{"compound": "dissociation of adsorbed SiBr2I into SiBr2* and I* on Si-terminated Mo3Si(110)", "method": "RPBE//rev-vdW-DF2", "remark": "not checked against measurements", "reaction energy (each species adsorbed separately) [eV]": -0.04}